DFT results

PET-MAD-S 1.6 (machine-learned potential) run on YRh2PdGa4 (R-3m) finished: C44 = 51.26 GPa, Poisson's ratio (Voigt–Reuss–Hill average) = 0.325, polycrystalline longitudinal sound velocity = 4.472 km s⁻¹, transverse wave speed cT in a polycrystalline solid = 2.280 km s⁻¹, θD from elastic constants = 299.1 K
GGA-PBEsol run on KTlCl4 (I41/a) finished: C44 = 4.84 GPa, Poisson's ratio (Voigt–Reuss–Hill average) = 0.326, polycrystalline longitudinal sound velocity = 2.378 km s⁻¹, transverse wave speed cT in a polycrystalline solid = 1.207 km s⁻¹, θD from elastic constants = 129.5 K
SevenNet-0 (machine-learned potential) run on Cu₈P (I4/mmm, tetragonal) finished: C44 = 41.65 GPa, Poisson's ratio (Voigt–Reuss–Hill average) = 0.394, polycrystalline longitudinal sound velocity = 4.581 km s⁻¹, transverse wave speed cT in a polycrystalline solid = 1.919 km s⁻¹, θD from elastic constants = 283.5 K
SevenNet-0 (machine-learned potential) run on CdSiP₂ (cadmium silicon phosphide) (I4̄2d, tetragonal) finished: C44 = 31.69 GPa, Poisson's ratio (Voigt–Reuss–Hill average) = 0.344, polycrystalline longitudinal sound velocity = 5.094 km s⁻¹, transverse wave speed cT in a polycrystalline solid = 2.484 km s⁻¹, θD from elastic constants = 298.0 K [experiment: Debye temperature 282 K (chalcopyrite)]
MEAM (force field) run on Cr₂Co (I4/mmm, tetragonal) (remark: doubtful: it relaxed to a cell whose proportions differ from the given one's by over 8%) finished: C44 = 49.17 GPa, Poisson's ratio (Voigt–Reuss–Hill average) = 0.386, polycrystalline longitudinal sound velocity = 5.495 km s⁻¹, transverse wave speed cT in a polycrystalline solid = 2.372 km s⁻¹, θD from elastic constants = 351.9 K
PET-MAD-S 1.6 (machine-learned potential) run on Zr₂RuZn (P4/mmm, tetragonal) finished: C44 = 31.12 GPa, Poisson's ratio (Voigt–Reuss–Hill average) = 0.382, polycrystalline longitudinal sound velocity = 4.416 km s⁻¹, transverse wave speed cT in a polycrystalline solid = 1.930 km s⁻¹, θD from elastic constants = 248.0 K
Stillinger-Weber (force field) run on CdZn₃Se₂Te₂ (P3m1, trigonal) finished: C44 = 26.45 GPa, Poisson's ratio (Voigt–Reuss–Hill average) = 0.312, polycrystalline longitudinal sound velocity = 4.285 km s⁻¹, transverse wave speed cT in a polycrystalline solid = 2.238 km s⁻¹, θD from elastic constants = 249.5 K
SevenNet-0 (machine-learned potential) run on LuAg₂O₄ (I4₁/a, tetragonal) finished: C44 = 38.51 GPa, highest Γ-point phonon frequency of the simulation cell = 549.1 cm^-1, Poisson's ratio (Voigt–Reuss–Hill average) = 0.338, polycrystalline longitudinal sound velocity = 4.488 km s⁻¹, transverse wave speed cT in a polycrystalline solid = 2.221 km s⁻¹, θD from elastic constants = 321.5 K
PET-OMAD-S (machine-learned potential) run on ZrTa₄C₅ (I4/mmm, tetragonal) finished: C44 = 111.6 GPa, Poisson's ratio (Voigt–Reuss–Hill average) = 0.269, polycrystalline longitudinal sound velocity = 6.193 km s⁻¹, transverse wave speed cT in a polycrystalline solid = 3.482 km s⁻¹, θD from elastic constants = 515.1 K [experiment: ZrTa4C5 (Fm-3m): Poisson's ratio 0.212 (298 K, about 89% dense)]
PET-MAD-S 1.6+D3(BJ) (machine-learned potential) run on Rb3AuI2 (I4/mmm) finished: C44 = 2.56 GPa, Poisson's ratio (Voigt–Reuss–Hill average) = 0.276, polycrystalline longitudinal sound velocity = 2.118 km s⁻¹, transverse wave speed cT in a polycrystalline solid = 1.179 km s⁻¹, θD from elastic constants = 108.9 K
SevenNet-0 (machine-learned potential) run on Ti₃Mo₃Al₂ (R32, rhombohedral) finished: C44 = 65.24 GPa, Poisson's ratio (Voigt–Reuss–Hill average) = 0.349, polycrystalline longitudinal sound velocity = 6.259 km s⁻¹, transverse wave speed cT in a polycrystalline solid = 3.014 km s⁻¹, θD from elastic constants = 402.4 K
PET-MAD-S 1.6 (machine-learned potential) run on Mg₃Sc₄Hf (P4/mmm, tetragonal) finished: C44 = 47.43 GPa, Poisson's ratio (Voigt–Reuss–Hill average) = 0.301, polycrystalline longitudinal sound velocity = 4.716 km s⁻¹, transverse wave speed cT in a polycrystalline solid = 2.518 km s⁻¹, θD from elastic constants = 291.9 K